Simulation summary

PET-OMat-S (machine-learned potential) gives Sr3Co2O6 [I4/mmm] a volume of 14 Å³/atom.